Calculated properties

unsupported (001) thin film of brookite-phase TiO$_{2}$ with 6 cation layers, indexed on a 9.2 × 5.4 × 5.1 Å cell, at -2% biaxial strain, bare; r2SCAN+rVV10 (remark: not checked against measurements; these methods wrongly put other TiO2 phases below rutile); energy relative to the bulk rutile (P42/mnm) phase without strain: 355.9 meV per cation; energy of the equally strained crystal that it was cut from relative to the bulk rutile (P42/mnm) phase without strain: 9.4 meV per cation